Simulation summary

Q: What does hybrid DFT (HSE06) give for Au3TaSe2Te2 (space group No. 35) (remark: doubtful: it includes the strain energy of another functional's geometry)?
A: The ΔEf is -0.37 eV atom⁻¹.

Q: What does DFT (r2SCAN) give for ScGaN2 (space group No. 129)?
A: The ΔEf is -1.16 eV atom⁻¹.

Q: What does DFT (PBEsol) give for HfTi2Li3 (space group P4/mmm)?
A: The ΔEf is 0.52 eV atom⁻¹.

Q: What does DFT (r2SCAN) give for NaSrAlH6 (space group No. 216)?
A: The ΔEf is -0.39 eV atom⁻¹.

Q: What does r2SCAN-L give for Pd7Ag (space group No. 225)?
A: The ΔEf is -0.02 eV atom⁻¹.

Q: What does PET-OMat-S (machine-learned potential) give for PtSi2 (space group No. 225)?
A: The ΔEf is -0.42 eV atom⁻¹.

Q: What does WC give for Li2ScYSe4 (space group P2/m)?
A: The ΔEf is -1.68 eV atom⁻¹.

Task: estimate the DFT (r2SCAN) result for HfGeTe (space group No. 129) (remark: doubtful: it includes the strain energy of another functional's geometry).
Answer: ΔEf -0.72 eV atom⁻¹

Q: What does DFT (PBEsol) give for WMoRu4Rh2 (space group No. 38)?
A: The ΔEf is -0.18 eV atom⁻¹.

Q: What does r2SCAN+D3(BJ) give for ZrVS4 (space group No. 10)?
A: The ΔEf is -1.41 eV atom⁻¹.

Task: estimate the DFT (r2SCAN) result for Al2NiSi (space group No. 194).
Answer: ΔEf -0.10 eV atom⁻¹

Q: What does DFT (PBEsol) give for BaLaPt2Bi2 (space group P-3m1)?
A: The ΔEf is -0.84 eV atom⁻¹.

Q: What does PET-OMAD-S (machine-learned potential) give for CsLiSnS2 (space group No. 12)?
A: The ΔEf is -1.00 eV atom⁻¹.

Task: estimate the SOGGA result for BaCuAl6 (space group No. 123).
Answer: ΔEf -0.17 eV atom⁻¹

Q: What does DFT (PBEsol) give for ZrTiSi (space group No. 129)?
A: The ΔEf is -0.84 eV atom⁻¹.

Task: estimate the vdW-DF3-opt2 result for B4PAsSb2 (space group No. 38).
Answer: ΔEf 0.18 eV atom⁻¹